compound	symmetry	method	remark	result
Zr6N5O	C2/m	MACE-MPA-0 (machine-learned potential)	-	isotropic shear modulus μ (Hill approximation) 109.7 GPa; VRH Young's modulus 284.0 GPa; frequency of the highest optical mode at Γ in the computed cell 523.1 cm⁻¹; νH 0.294; polycrystalline longitudinal elastic wave velocity vl 7.284 km/s; speed of sound (shear waves, polycrystal) 3.933 km/s
trigonal Li3AcP2	P-3m1, No. 164	HSE	-	isotropic shear modulus μ (Hill approximation) 43.46 GPa; VRH Young's modulus 103.9 GPa; C11 119.8 GPa; C12 22.61 GPa; C13 23.00 GPa; C33 136.8 GPa
monoclinic MgCdZn2Se4	Cm, No. 8	PET-OMat-S (machine-learned potential)	-	isotropic shear modulus μ (Hill approximation) 20.88 GPa; VRH Young's modulus 54.94 GPa; νH 0.316; polycrystalline longitudinal elastic wave velocity vl 4.074 km/s; speed of sound (shear waves, polycrystal) 2.114 km/s; Debye temperature ΘD from the average sound velocity 238.0 K
tetragonal Ti3Au4	I4/mmm, No. 139	PET-OMat-S (machine-learned potential)	-	isotropic shear modulus μ (Hill approximation) 56.25 GPa; VRH Young's modulus 149.1 GPa; C11 172.7 GPa; C12 137.3 GPa; C13 107.9 GPa; C33 228.7 GPa
monoclinic Cu2TeSe3	Cc, No. 9	PET-OMat-S (machine-learned potential)	-	isotropic shear modulus μ (Hill approximation) 16.13 GPa; VRH Young's modulus 42.12 GPa; νH 0.305; polycrystalline longitudinal elastic wave velocity vl 3.166 km/s; speed of sound (shear waves, polycrystal) 1.676 km/s; Debye temperature ΘD from the average sound velocity 194.2 K
trigonal IrCo5Ni4	P3m1, No. 156	PET-OMat-S (machine-learned potential)	-	isotropic shear modulus μ (Hill approximation) 93.99 GPa; VRH Young's modulus 242.7 GPa; C11 345.3 GPa; C12 141.0 GPa; C13 106.2 GPa; C33 348.1 GPa
hexagonal Hf4AuC2P	P-6m2, No. 187	PET-OMAD-S (machine-learned potential)	-	isotropic shear modulus μ (Hill approximation) 80.72 GPa; VRH Young's modulus 209.1 GPa; C11 268.9 GPa; C12 106.3 GPa; C13 122.0 GPa; C33 298.5 GPa
ScZrSnC	P-6m2	PET-OMAD-S (machine-learned potential)	-	isotropic shear modulus μ (Hill approximation) 66.90 GPa; VRH Young's modulus 165.2 GPa; C11 195.6 GPa; C12 64.49 GPa; C13 52.33 GPa; C33 205.2 GPa
trigonal RuIr2Si2	P-3m1, No. 164	MACE-MPA-0 (machine-learned potential)	-	isotropic shear modulus μ (Hill approximation) 94.51 GPa; VRH Young's modulus 250.3 GPa; C11 375.2 GPa; C12 173.2 GPa; C13 193.2 GPa; C33 282.4 GPa
orthorhombic MgYAl4	Immm, No. 71	PET-OMAD-S (machine-learned potential)	-	isotropic shear modulus μ (Hill approximation) 41.00 GPa; VRH Young's modulus 100.7 GPa; νH 0.228; polycrystalline longitudinal elastic wave velocity vl 6.081 km/s; speed of sound (shear waves, polycrystal) 3.610 km/s; Debye temperature ΘD from the average sound velocity 442.5 K
monoclinic MgNb2C	Cm, No. 8	r²SCAN	-	isotropic shear modulus μ (Hill approximation) 73.41 GPa; VRH Young's modulus 185.6 GPa; νH 0.264; polycrystalline longitudinal elastic wave velocity vl 6.311 km/s; speed of sound (shear waves, polycrystal) 3.572 km/s; Debye temperature ΘD from the average sound velocity 469.1 K
orthorhombic ScPd4ZnIn2	Immm, No. 71	MACE-MPA-0 (machine-learned potential)	doubtful: it relaxed to a cell whose proportions differ from the given one's by over 8%	isotropic shear modulus μ (Hill approximation) 29.05 GPa; VRH Young's modulus 79.97 GPa; frequency of the highest optical mode at Γ in the computed cell 204.1 cm⁻¹; νH 0.377; polycrystalline longitudinal elastic wave velocity vl 3.968 km/s; speed of sound (shear waves, polycrystal) 1.765 km/s